Calculated properties

crystal, symmetry, case, functional, result
InAl2NSb2, P3m1, lattice parameters set to InAl2NAs2 values, r2SCAN, average nearest-neighbor distance 2.254 Å; avg. NN distance at the Sb site (4 neighbors) 2.529 Å
Li3VO4, P2/c, lattice parameters set to Li3NbO4 values, HSE06, average nearest-neighbor distance 1.876 Å; avg. NN distance at the V site (6 neighbors) 1.934 Å
BaHgGe, P63/mmc, on the lattice of BaHgSn, r2SCAN, average nearest-neighbor distance 3.153 Å; avg. NN distance at the Ge site (3 neighbors) 2.857 Å
Mn2CoPt2Pd3, Amm2, on the lattice of Mn2CoPt2Ni3, r2SCAN, average nearest-neighbor distance 2.570 Å; avg. NN distance at the Pd site (12 neighbors) 2.624 Å